Calculated properties

formula & symmetry & case & theory & remark & result \\
\hline
Au1 F6 Li1 & R-3 & hole transport & HSE06 + spin-orbit coupling & The holes are so heavy that they may hop rather than move in bands, which the calculation assumes & S at carrier concentration 1e+18 cm⁻³ and T = 600 K 851 uV/K; S at carrier concentration 1e+19 cm⁻³ and T = 600 K 653 uV/K; S at carrier concentration 1e+20 cm⁻³ and T = 600 K 454 uV/K; S at carrier concentration 1e+21 cm⁻³ and T = 600 K 254 uV/K \\
As1 O5 P1 & P212121 & hole transport & HSE06 + spin-orbit coupling & The holes are so heavy that they may hop rather than move in bands, which the calculation assumes & S at carrier concentration 1e+18 cm⁻³ and T = 600 K 807 uV/K; S at carrier concentration 1e+19 cm⁻³ and T = 600 K 609 uV/K; S at carrier concentration 1e+20 cm⁻³ and T = 600 K 410 uV/K; S at carrier concentration 1e+21 cm⁻³ and T = 600 K 208 uV/K \\
ZnSnSbP & Cc & electrons & HSE06 + spin-orbit coupling & - & S at carrier concentration 1e+18 cm⁻³ and T = 600 K -474 uV/K; S at carrier concentration 1e+19 cm⁻³ and T = 600 K -293 uV/K; S at carrier concentration 1e+20 cm⁻³ and T = 600 K -165 uV/K; S at carrier concentration 1e+21 cm⁻³ and T = 600 K -80 uV/K \\
Ba3 Nb2 O18 P4 & P-1 & free carriers (electrons) & HSE06 + spin-orbit coupling & The electrons are so heavy that they may hop rather than move in bands, which the calculation assumes & S at carrier concentration 1e+18 cm⁻³ and T = 600 K -776 uV/K; S at carrier concentration 1e+19 cm⁻³ and T = 600 K -577 uV/K; S at carrier concentration 1e+20 cm⁻³ and T = 600 K -378 uV/K; S at carrier concentration 1e+21 cm⁻³ and T = 600 K -171 uV/K \\
Ag2 Ge1 S1 Se2 & Cmc21 & free carriers (electrons) & HSE06 + spin-orbit coupling & - & S at carrier concentration 1e+18 cm⁻³ and T = 600 K -349 uV/K; S at carrier concentration 1e+19 cm⁻³ and T = 600 K -167 uV/K; S at carrier concentration 1e+20 cm⁻³ and T = 600 K -53 uV/K \\
Ba1 Mo1 O4 & I41/amd & free carriers (electrons) & HSE06 + spin-orbit coupling & - & S at carrier concentration 1e+18 cm⁻³ and T = 600 K -593 uV/K; S at carrier concentration 1e+19 cm⁻³ and T = 600 K -395 uV/K; S at carrier concentration 1e+20 cm⁻³ and T = 600 K -206 uV/K; S at carrier concentration 1e+21 cm⁻³ and T = 600 K -64 uV/K \\
monoclinic AgSbS2 & C2/c & free carriers (electrons) & HSE06 + spin-orbit coupling & - & S at carrier concentration 1e+18 cm⁻³ and T = 600 K -606 uV/K; S at carrier concentration 1e+19 cm⁻³ and T = 600 K -408 uV/K; S at carrier concentration 1e+20 cm⁻³ and T = 600 K -215 uV/K; S at carrier concentration 1e+21 cm⁻³ and T = 600 K -49 uV/K \\
NaAuO2 & Cmcm & holes & r²SCAN + spin-orbit coupling & - & S at carrier concentration 1e+18 cm⁻³ and T = 600 K 759 uV/K; S at carrier concentration 1e+19 cm⁻³ and T = 600 K 561 uV/K; S at carrier concentration 1e+20 cm⁻³ and T = 600 K 365 uV/K; S at carrier concentration 1e+21 cm⁻³ and T = 600 K 186 uV/K \\
Ca5 Se6 Sr1 & C2/m & hole transport & r²SCAN + spin-orbit coupling & - & S at carrier concentration 1e+18 cm⁻³ and T = 600 K 583 uV/K; S at carrier concentration 1e+19 cm⁻³ and T = 600 K 386 uV/K; S at carrier concentration 1e+20 cm⁻³ and T = 600 K 198 uV/K; S at carrier concentration 1e+21 cm⁻³ and T = 600 K 71 uV/K \\
tetragonal AgO & - & free carriers (electrons) & HSE06 + spin-orbit coupling & - & S at carrier concentration 1e+18 cm⁻³ and T = 600 K -681 uV/K; S at carrier concentration 1e+19 cm⁻³ and T = 600 K -488 uV/K; S at carrier concentration 1e+20 cm⁻³ and T = 600 K -291 uV/K; S at carrier concentration 1e+21 cm⁻³ and T = 600 K -108 uV/K \\
Bi1 Ca1 Cu1 & P63/mmc & hole transport & r²SCAN + spin-orbit coupling & The undoped crystal's own electrons and holes change the coefficient by 10 μV/K or more up to 10²⁰ per cm³ at 300 K, up to 10²⁰ at 600 K and up to 10²⁰ at 900 K, and the second set's often at heavier doping and lower temperature too. Those values, of which some even have their sign reversed, hang on the overlap, and on giving electrons and holes the same relaxation time. r2SCAN can close a real gap & S at carrier concentration 1e+18 cm⁻³ and T = 600 K -51 uV/K; S at carrier concentration 1e+19 cm⁻³ and T = 600 K -48 uV/K; S at carrier concentration 1e+20 cm⁻³ and T = 600 K -14 uV/K \\
Ge1 In1 O3 & C2/c & free carriers (electrons) & r²SCAN + spin-orbit coupling & - & S at carrier concentration 1e+18 cm⁻³ and T = 600 K -718 uV/K; S at carrier concentration 1e+19 cm⁻³ and T = 600 K -520 uV/K; S at carrier concentration 1e+20 cm⁻³ and T = 600 K -322 uV/K; S at carrier concentration 1e+21 cm⁻³ and T = 600 K -135 uV/K \\